Within DFT-r2SCAN, the Hf-Cu-Au compound Hf2Cu3Au (P4mm, No. 99) is found to have an elastic tensor component C11 of 170 GPa, an elastic tensor component C12 of 154 GPa, an elastic tensor component C13 of 125 GPa, an elastic tensor component C33 of 237 GPa, an elastic tensor component C44 of 60.7 GPa and an elastic tensor component C66 of 113 GPa.
stannite-type Cu2CoSnS4 was studied in DFT-r2SCAN, where its elastic tensor component C11 equals 105 GPa, its elastic tensor component C12 equals 67.8 GPa, its elastic tensor component C13 equals 63.2 GPa, its elastic tensor component C33 equals 103 GPa, its elastic tensor component C44 equals 44.2 GPa and its elastic tensor component C66 equals 49.2 GPa.
C10H4Br4N2 (P-1) was studied in r2SCAN+rVV10, where its elastic tensor component C11 equals 23.6 GPa, its elastic tensor component C12 equals 8.6 GPa, its elastic tensor component C13 equals 3.2 GPa, its elastic tensor component C22 equals 18.7 GPa, its elastic tensor component C23 equals 4.7 GPa and its elastic tensor component C33 equals 20.9 GPa.
SrPdIn4 (Cmcm) was studied in DFT-r2SCAN, where its elastic tensor component C11 equals 97.8 GPa, its elastic tensor component C12 equals 29.0 GPa, its elastic tensor component C13 equals 50.0 GPa, its elastic tensor component C22 equals 103 GPa, its elastic tensor component C23 equals 35.6 GPa and its elastic tensor component C33 equals 77.2 GPa.
Within DFT-r2SCAN, Hf5ZrC6 (hafnium zirconium carbide) (C2/m, No. 12) is found to have an elastic tensor component C46 of 8.4 GPa.
BaAuBi (P-6m2) was studied in r2SCAN+rVV10, where its elastic tensor component C11 equals 101 GPa, its elastic tensor component C12 equals 54.8 GPa, its elastic tensor component C13 equals 17.7 GPa, its elastic tensor component C33 equals 65.2 GPa and its elastic tensor component C44 equals 18.9 GPa.
Within DFT-r2SCAN, HfTaC (hafnium tantalum carbide) (Pnma, No. 62) is found to have an elastic tensor component C44 of 133 GPa, an elastic tensor component C55 of 121 GPa and an elastic tensor component C66 of 156 GPa.
Within DFT-r2SCAN, ErRhIn (P-62m) is found to have an elastic tensor component C11 of 151 GPa, an elastic tensor component C12 of 100 GPa, an elastic tensor component C13 of 93.9 GPa, an elastic tensor component C33 of 127 GPa and an elastic tensor component C44 of 46.9 GPa.
Within DFT-r2SCAN, ZrF4 (zirconium fluoride) (P-1, No. 2) is found to have an elastic tensor component C11 of 173 GPa, an elastic tensor component C12 of 91.4 GPa, an elastic tensor component C13 of 35.4 GPa, an elastic tensor component C22 of 184 GPa, an elastic tensor component C23 of 48.8 GPa and an elastic tensor component C33 of 101 GPa.
Within DFT-r2SCAN, Zn3Ga2Se6 (zinc gallium selenide) (R3, No. 146) is found to have an elastic tensor component C15 of 0.0 GPa.
Within DFT-r2SCAN, Th3Tl5 (Cmcm) is found to have an elastic tensor component C11 of 116 GPa, an elastic tensor component C12 of 59.2 GPa, an elastic tensor component C13 of 53.7 GPa, an elastic tensor component C22 of 114 GPa, an elastic tensor component C23 of 54.6 GPa and an elastic tensor component C33 of 123 GPa.
Within r2SCAN+rVV10, C6H6N2S (P2_1/c, No. 14) is found to have an elastic tensor component C11 of 27.9 GPa, an elastic tensor component C12 of 6.0 GPa, an elastic tensor component C13 of 8.9 GPa, an elastic tensor component C22 of 20.3 GPa, an elastic tensor component C23 of 13.0 GPa and an elastic tensor component C33 of 13.4 GPa.
Within DFT-r2SCAN, LuScO3 (lutetium scandium oxide) (P6_3/mmc, No. 194) is found to have an elastic tensor component C11 of 281 GPa, an elastic tensor component C12 of 148 GPa, an elastic tensor component C13 of 113 GPa, an elastic tensor component C33 of 244 GPa and an elastic tensor component C44 of 88.0 GPa.
Sr2Sb2O2Se3 (C2/m) was studied in DFT-r2SCAN, where its elastic tensor component C11 equals 60.9 GPa, its elastic tensor component C12 equals 29.9 GPa, its elastic tensor component C13 equals 26.2 GPa, its elastic tensor component C22 equals 101 GPa, its elastic tensor component C23 equals 20.4 GPa and its elastic tensor component C33 equals 80.4 GPa.
Within r2SCAN+rVV10, C5H11CuNO7S (P2_1, No. 4) is found to have an elastic tensor component C44 of 12.5 GPa, an elastic tensor component C55 of 3.0 GPa, an elastic tensor component C66 of 6.1 GPa, an elastic tensor component C15 of -0.5 GPa, an elastic tensor component C25 of 1.9 GPa and an elastic tensor component C35 of 0.6 GPa.
Within DFT-r2SCAN, MnAlGe (manganese aluminum germanide) (Pnma, No. 62) is found to have an elastic tensor component C44 of 90.9 GPa, an elastic tensor component C55 of 87.4 GPa and an elastic tensor component C66 of 81.0 GPa.